{"formula": "hexagonal Fe2O9Se3", "sg": "P63/m, #176", "xc": "r2SCAN+rVV10", "theoretical smallest direct band-gap energy E_g,dir [eV]": 2.03}